DFT results

BeCsSiH₅ (space group C2/m, monoclinic)
functional: G0W0 from r2SCAN (with r2SCAN's spin-orbit coupling added)
theoretical least direct gap by G0W0 with spin-orbit coupling: 5.98 eV
theoretical excess of the least direct gap over the band gap by G0W0 with spin-orbit coupling: 0.05 eV

PbMg3Ti4O12 (space group Im-3)
functional: G0W0 from r2SCAN (with r2SCAN's spin-orbit coupling added)
theoretical least direct gap by G0W0 with spin-orbit coupling: 4.02 eV
theoretical excess of the least direct gap over the band gap by G0W0 with spin-orbit coupling: 0.19 eV

Li₂NH₃Te (space group P3m1, trigonal)
functional: G0W0 from r2SCAN (with r2SCAN's spin-orbit coupling added)
theoretical least direct gap by G0W0 with spin-orbit coupling: 4.28 eV
theoretical excess of the least direct gap over the band gap by G0W0 with spin-orbit coupling: 0.00 eV

CdZn2BeTe4 (space group I-42m)
functional: G0W0 from r2SCAN (with r2SCAN's spin-orbit coupling added)
theoretical least direct gap by G0W0 with spin-orbit coupling: 2.58 eV
theoretical excess of the least direct gap over the band gap by G0W0 with spin-orbit coupling: 0.00 eV

In₂BiO₃F₃ (space group P1̄, triclinic)
functional: G0W0 from r2SCAN (with r2SCAN's spin-orbit coupling added)
theoretical least direct gap by G0W0 with spin-orbit coupling: 4.08 eV
theoretical excess of the least direct gap over the band gap by G0W0 with spin-orbit coupling: 0.22 eV

BeTe (space group F-43m)
functional: G0W0 from r2SCAN (with r2SCAN's spin-orbit coupling added)
theoretical least direct gap by G0W0 with spin-orbit coupling: 4.75 eV
theoretical excess of the least direct gap over the band gap by G0W0 with spin-orbit coupling: 1.79 eV

Ta₃Sb₅O₁₆ (space group P1̄, triclinic)
functional: G0W0 from r2SCAN (with r2SCAN's spin-orbit coupling added)
theoretical least direct gap by G0W0 with spin-orbit coupling: 4.02 eV
theoretical excess of the least direct gap over the band gap by G0W0 with spin-orbit coupling: 0.00 eV

Na2GaAlO4 (space group P2/m)
functional: G0W0 from r2SCAN (with r2SCAN's spin-orbit coupling added)
theoretical least direct gap by G0W0 with spin-orbit coupling: 7.18 eV
theoretical excess of the least direct gap over the band gap by G0W0 with spin-orbit coupling: 0.27 eV

BeCdS₂ (space group I4̄2d, tetragonal)
functional: G0W0 from r2SCAN (with r2SCAN's spin-orbit coupling added)
theoretical least direct gap by G0W0 with spin-orbit coupling: 3.99 eV
theoretical excess of the least direct gap over the band gap by G0W0 with spin-orbit coupling: 0.00 eV

W₈Sn₂Se₁₃S₁₆ (space group P1̄, triclinic)
functional: G0W0 from r2SCAN (with r2SCAN's spin-orbit coupling added)
theoretical least direct gap by G0W0 with spin-orbit coupling: 1.30 eV
theoretical excess of the least direct gap over the band gap by G0W0 with spin-orbit coupling: 0.19 eV

BaNb₂O₁₁P₂ (space group R3̄m, rhombohedral)
functional: G0W0 from r2SCAN (with r2SCAN's spin-orbit coupling added)
theoretical least direct gap by G0W0 with spin-orbit coupling: 4.18 eV
theoretical excess of the least direct gap over the band gap by G0W0 with spin-orbit coupling: 0.00 eV

PbBaO₂ (space group C2/c, monoclinic)
functional: G0W0 from r2SCAN (with r2SCAN's spin-orbit coupling added)
theoretical least direct gap by G0W0 with spin-orbit coupling: 2.97 eV
theoretical excess of the least direct gap over the band gap by G0W0 with spin-orbit coupling: 0.00 eV

Sr₄AsI₅ (space group P2/m, monoclinic)
functional: G0W0 from r2SCAN (with r2SCAN's spin-orbit coupling added)
theoretical least direct gap by G0W0 with spin-orbit coupling: 3.24 eV
theoretical excess of the least direct gap over the band gap by G0W0 with spin-orbit coupling: 0.11 eV

WTeSe (space group P6₃mc, hexagonal)
functional: G0W0 from r2SCAN (with r2SCAN's spin-orbit coupling added)
theoretical least direct gap by G0W0 with spin-orbit coupling: 1.41 eV
theoretical excess of the least direct gap over the band gap by G0W0 with spin-orbit coupling: 0.32 eV

PbCaS₂ (space group Fd3̄m, cubic)
functional: G0W0 from r2SCAN (with r2SCAN's spin-orbit coupling added)
theoretical least direct gap by G0W0 with spin-orbit coupling: 2.81 eV
theoretical excess of the least direct gap over the band gap by G0W0 with spin-orbit coupling: 0.00 eV

In₁₂Tl₂Mg₅Si₅Sb₂As₂P₂₀ (space group C2, monoclinic)
functional: G0W0 from r2SCAN (with r2SCAN's spin-orbit coupling added)
theoretical least direct gap by G0W0 with spin-orbit coupling: 1.23 eV
theoretical excess of the least direct gap over the band gap by G0W0 with spin-orbit coupling: 0.03 eV